Calculated properties

When a Zn atom (bonded to 4 O; 3.32 Å from the defect) at interstitial H (charge -1; as H on metal; nearest metals Zn at 1.6 Å, Zn at 1.7 Å, Ga at 2.7 Å, In at 2.9 Å and In at 3.3 Å) in melt-quenched amorphous InGaZnO₄ (quench rate 3 K/ps) is calculated with LAK on r²SCAN geometries (remark: such values missed their lab check; a learned potential made the glass; usually not the lowest form at this charge), the ⁶⁷Zn quadrupole coupling constant (C_Q) is -31.0 MHz.